Computed values

[PBEsol] tetragonal AgPdZn2 [#123]: Drude plasma energy (mean over directions) = 8.077 eV, Drude plasma energy (in the basal plane) = 8.261 eV, Drude plasma energy (along c) = 7.697 eV, resistivity times mean free path, ρλ (mean over directions) = 8.018 10⁻¹⁶ Ω m², resistivity times mean free path, ρλ (in the basal plane) = 7.826 10⁻¹⁶ Ω m², resistivity times mean free path, ρλ (along c) = 8.433 10⁻¹⁶ Ω m²